DFT results

compound & space group & system & functional & energy of substitution [eV] \\
\hline
AlCo$_{2}$Si$_{2}$ & P$\bar{3}$m1, no. 164 & Sn replacing Co (Sn$_{Co}$), site fraction 1/12 & DFT-PBEsol & 4.46 \\